With DFT (r2SCAN), we obtain for ordered Cs$_{0.5}$KNa$_{0.5}$VO$_{3}$F in P$\bar{3}$m1 a formation energy from the elements of -2.66 eV atom⁻¹.

Calculations on LaGaSb$_{2}$ in C222$_{1}$ with DFT (r2SCAN) yield a formation energy from the elements of -0.82 eV atom⁻¹.

Calculations on NaCl-type lanthanum monosulphide with r2SCAN+rVV10 yield a formation energy from the elements of -2.47 eV atom⁻¹. As measured, it has a formation enthalpy of -456 kJ/mol (298 K).

With hybrid DFT (HSE06), we obtain for gallium mononitride a formation energy from the elements of -0.56 eV atom⁻¹. As measured, it has a formation enthalpy of -37.7 kcal/mol (N2 equilibrium pressure).